DFT results

With rev-vdW-DF2, we obtain for the decomposition of adsorbed Mo((CH₃)₃CN)2Cl₂ into Mo(CH₃C(CH₂)(CH₃)N)((CH₃)₃CN)Cl₂* plus H* on molybdenum ((110) facet) preloaded with 14.3 Zn per square nanometre (1.75 nm² cell) a dTS(C-H), breaking bond of 1.77 Å, a ν_imag of the transition state (magnitude, slab frozen) of 1062 1/cm, a Bader charge on the adsorbate in the transition state (net) of -1.13 e and a ZPVE correction to the forward barrier height of -0.20 eV.

With rev-vdW-DF2, we obtain for CH₃CH(CH₃)O(ads) → CH₃C(CH₃)O(ads) + H(ads) on C54-TiSi₂(131) (Si/Ti termination, a < b < c) a dTS(C-H), breaking bond of 1.90 Å, a ν_imag of the transition state (magnitude, slab frozen) of 242 1/cm, a Bader charge on the adsorbate in the transition state (net) of -0.76 e and a ZPVE correction to the forward barrier height of -0.18 eV.

Calculations on the reaction Ru(cymene)(chd)* → Ru(cyclo[C(C(CH3)2)CHCHC(CH3)CHCH])(chd)* + H* on Ru(0001) precovered with 5.7 CO per nm² (1.59 nm² cell, chd: 1,3-cyclohexadiene, cymene: p-cymene) with rev-vdW-DF2 yield a dTS(C-H), breaking bond of 1.53 Å, a ν_imag of the transition state (magnitude, slab frozen) of 859 1/cm, a Bader charge on the adsorbate in the transition state (net) of 0.12 e and a ZPVE correction to the forward barrier height of -0.14 eV.

With rev-vdW-DF2, we obtain for the reaction CH3CH2OH* → CH3CHOH* + H* on Ir(111) precovered with 2.9 PF3 per nm² (1.03 nm² cell) a dTS(C-H), breaking bond of 1.63 Å, a ν_imag of the transition state (magnitude, slab frozen) of 722 1/cm, a Bader charge on the adsorbate in the transition state (net) of 0.21 e and a ZPVE correction to the forward barrier height of -0.18 eV.